Calculated properties

Within transition-state theory on rev-vdW-DF2//r²SCAN+rVV10 (no better than guessing on published processes), the initial uptake of bis(cyclopentadienyl)cobalt after the inhibitor bis(dimethylamino)dimethylsilane (100 Pa; a layer with a one-molecule gap in each cell wherever it stays, which leaves Co(0001) with none) on bare Co(0001) vs. a-SiO₂ (4.1 OH/nm²) (10 Pa precursor partial pressure) (remark: this method missed its lab check on sticking probabilities; first steps on ideal surfaces, not a film's selectivity; one patch of a glass that a learned potential made; the slab has a lower form; this approach missed its lab check on selectivity; uptake on Co(0001) may be too high; uptake on SiO2 is rough) is found to have a log10 of the uptake rate on Co(0001) over that on SiO2 (150 °C) of 14.0 and a log10 of the uptake rate on Co(0001) over that on SiO2 (250 °C) of 12.3.